DFT results

formula & symmetry & case & theory & remark & result \\
\hline
Mg2Zn2S3Se & Pm, monoclinic & under uniaxial strain of +1.6% in the [010] direction, other dimensions fixed & PET-MAD-S 1.6 (machine-learned potential) & - & E_strain 1.678 meV/atom; uniaxial stress σ (positive in tension) 1.523 GPa \\
SiN2 & Pa-3 & +1.2% biaxial strain in the (001) plane & MACE-MPA-0 (machine-learned potential) & - & E_strain 3.836 meV/atom; mean in-plane stress (negative in compression) 6.608 GPa \\
scheelite ZrGeO4 & - & biaxial ε∥ = -0.8%, (100) plane & r2SCAN & - & E_strain 1.636 meV/atom; mean in-plane stress (negative in compression) -3.158 GPa \\
ZnGeO3 & Amm2, orthorhombic & under uniaxial strain of +3% in the [010] direction, other dimensions fixed & SevenNet-l3i5 (machine-learned potential) & - & E_strain 9.125 meV/atom; uniaxial stress σ (positive in tension) 6.470 GPa \\
MgZnTe2 & Pmc21 & +2.4% biaxial strain in the (100) plane, other dimensions held & vdW-DF-C09 & - & E_strain 10.64 meV/atom; mean in-plane stress (negative in compression) 2.135 GPa \\
La2Zn2AsSbO2 & P4mm, tetragonal & biaxial ε∥ = +0.8%, (001) plane & GAM & - & E_strain 0.666 meV/atom; mean in-plane stress (negative in compression) 0.949 GPa \\
ordered Ge0.5Si0.5C & P-6m2, hexagonal & +0.5% [1-100] uniaxial strain & rev-vdW-DF2 & - & E_strain 0.483 meV/atom; uniaxial stress σ (positive in tension) 2.088 GPa \\
alpha-Sn & - & biaxial ε∥ = -0.5%, (110) plane & PET-OMat-S (machine-learned potential) & - & E_strain 0.386 meV/atom; mean in-plane stress (negative in compression) -0.348 GPa \\
Li5AgCu4 & Cmmm, orthorhombic & -2.25% [100] uniaxial strain & r2SCAN & doubtful & E_strain 1.674 meV/atom \\
cubic Laves phase TaCr2 & - & +1% [111] uniaxial strain & PET-OMAD-S (machine-learned potential) & - & E_strain 0.416 meV/atom; uniaxial stress σ (positive in tension) 0.962 GPa \\
LaYV2O8 & I-4 & -1% biaxial strain in the (100) plane & r2SCAN & - & E_strain 1.524 meV/atom; mean in-plane stress (negative in compression) -1.946 GPa \\
GaAl5N6 & P3m1, trigonal & under uniaxial strain of -3% in the [0001] direction, other dimensions fixed & r2SCAN & - & E_strain 14.62 meV/atom; uniaxial stress σ (positive in tension) -14.58 GPa \\
ZnCN2 & I-42d, tetragonal & -1.5% [110] uniaxial strain & vdW-DF2 & - & E_strain 0.619 meV/atom; uniaxial stress σ (positive in tension) -0.828 GPa \\
Pt3Pd & I4/mmm, tetragonal & biaxial ε∥ = -1.5%, (001) plane & PET-OMAD-S (machine-learned potential) & - & E_strain 3.827 meV/atom; mean in-plane stress (negative in compression) -2.941 GPa \\
CaPdNiP2 & I-4m2, tetragonal & under uniaxial strain of +3.6% in the [001] direction, other dimensions fixed & PET-OMat-S (machine-learned potential) & - & E_strain 11.73 meV/atom; uniaxial stress σ (positive in tension) 6.367 GPa \\
ordered Mg0.75Hg0.25S & P-43m, cubic & biaxial ε∥ = +1%, (110) plane & MACE-MPA-0 (machine-learned potential) & - & E_strain 1.353 meV/atom; mean in-plane stress (negative in compression) 0.897 GPa \\
HfZrPtS6 & P3m1, trigonal & biaxial ε∥ = +0.75%, (0001) plane & rVV10 & - & E_strain 1.290 meV/atom; mean in-plane stress (negative in compression) 1.258 GPa \\
ordered MgS0.25Se0.75 & Pm-3m, cubic & -0.5% [001] uniaxial strain & PBEsol & - & E_strain 0.189 meV/atom; uniaxial stress σ (positive in tension) -0.602 GPa \\
Mo3AlGa2Sb3 & Fmm2, orthorhombic & biaxial ε∥ = -1.6%, (100) plane & PET-OMAD-S (machine-learned potential) & - & E_strain 10.19 meV/atom; mean in-plane stress (negative in compression) -6.402 GPa \\
Zn3PI3 & Pm, monoclinic & under uniaxial strain of -3.6% in the [100] direction, other dimensions fixed & PET-OMat-S (machine-learned potential) & - & E_strain 7.441 meV/atom; uniaxial stress σ (positive in tension) -2.201 GPa \\
Cu3AsS4 & Pmn2_1, orthorhombic & biaxial ε∥ = -0.5%, (100) plane & MACE-MPA-0 (machine-learned potential) & - & E_strain 0.326 meV/atom; mean in-plane stress (negative in compression) -0.560 GPa \\
BaTiO3 & Amm2 & +3.38% shear strain between [100] and [001] & r2SCAN & - & E_strain 4.386 meV/atom; τ_shear 3.516 GPa \\
w-BN & - & under uniaxial strain of +2.4% in the [1-100] direction, other dimensions fixed & r2SCAN & - & E_strain 9.491 meV/atom; uniaxial stress σ (positive in tension) 21.74 GPa \\
WTe2 & R3m, rhombohedral & biaxial ε∥ = -1.5%, (0001) plane & LDA & - & E_strain 5.838 meV/atom; mean in-plane stress (negative in compression) -2.589 GPa \\